First-principles data

When Mg4CuIn [C2/c] is calculated with r2SCAN, from the Fermi surface, the mean plasma frequency is 5.45 eV.

We ran r2SCAN, from the Fermi surface on ZnYGe [P6₃/mmc] and found that its mean plasma frequency is 2.62 eV.